Computed values

Q: What does r2SCAN give for ScMn3B2 [P6/mmm]?
A: The atomic volume is 11 A^3/atom.

Task: estimate the r2SCAN+U result for NbTiF₆ [I4/mmm, no. 139].
Answer: atomic volume 17 A^3/atom

Q: What does r2SCAN give for Y2AuZn2 [C2/m]?
A: The atomic volume is 22 A^3/atom.

Task: estimate the r2SCAN result for ordered Mg₀.₅Zn₀.₅Au [P6₃/mmc, no. 194].
Answer: atomic volume 18 A^3/atom

Q: What does r2SCAN+rVV10 give for IrIn₆Cl₁₀ [P1̄, no. 2]?
A: The atomic volume is 28 A^3/atom.

Task: estimate the r2SCAN result for K₃AsO₃S [R3c, no. 161].
Answer: atomic volume 21 A^3/atom

Task: estimate the r2SCAN result for Au₂Pd₈Ni [P1̄, no. 2].
Answer: atomic volume 15 A^3/atom

Task: estimate the r2SCAN+rVV10 result for NpMgAc₂S₆ [P2₁/c, no. 14].
Answer: atomic volume 25 A^3/atom